{"formula": "substitutional Si on the Hf site near the interface of orthorhombic Hf0.5Zr0.5O2(100) on amorphous SiO2", "case": "4.5 Å deep on the o-Hf0.5Zr0.5O2 side of interface 1, site bound to 7 O", "xc": "HISS", "remark": "one site in one model; a metastable level in HSE06; the same calculation in HSE06 missed its lab check", "position of the 0/-1 level above the valence-band top of orthorhombic Hf0.5Zr0.5O2 [eV]": 5.89, "position of the -1/-2 level above the valence-band top of orthorhombic Hf0.5Zr0.5O2 [eV]": 5.73}